First-principles data

* silicon, interstitial lanthanum (La_i), ground-state configuration along the migration path: GGA-PBEsol (remark: the same calculation in r2SCAN missed its lab check) triply degenerate eigenvalue of the elastic dipole tensor (q = +3, E_F = E_v, > 0 for dilatation of the crystal) 21.6 eV
* cubic carbon (#227), interstitial beryllium (Be_i), ground-state configuration along the migration path: GGA-PBEsol (remark: the same calculation in r2SCAN missed its lab check) triply degenerate eigenvalue of the elastic dipole tensor (q = +2, E_F = E_v, > 0 for dilatation of the crystal) 17.7 eV
* B2 nickel monoaluminide, scandium dopant on an aluminum site (Sc_Al): r²SCAN (remark: not checked against measurements) isotropic elastic dipole (positive for lattice expansion) 8.2 eV